Simulation summary

V_Si near the SiO2/Si(001) interface, model 3, site with 4 bonded Si neighbours, 8.8 Å into Si from interface 2
functional: HSE06
remark: one site in one model; the defect moves or rebonds away from this site; this method missed its lab check
Et − Ev (0/-1), Si: 0.74 eV
depth of the (0/-1) transition level below the Si conduction band edge: 0.39 eV
(0/-1) charge transition level above the VBM of amorphous SiO2: 4.90 eV
CTL (0/-1) depth below the a-SiO2 CBM: 2.57 eV

interstitial H near the interface of Si4O5N2 on Si(001), 1.3 Å into the Si from interface 1, bonded to 1 Si at charge +1, bonded to 1 Si at charge -1
functional: r²SCAN
remark: one site in one model; one charge is only metastable; includes a wider rearrangement of the stack; a lower state of another sort isn't counted; its depth differs with its charge; the same calculation in HSE06 missed its lab check
Et − Ev (+1/0), Si: 0.93 eV

an O vacancy near the interface of HfO2/SiO2 on Si(110), 0.9 Å into the amorphous HfO2 from interface 2, the first interface of SiO2 with HfO2, at a site bonded to 3 Hf
functional: TASK
remark: one site in one model; a metastable level in HSE06; the same calculation in HSE06 missed its lab check
Et − Ev (+1/0), Si: 0.56 eV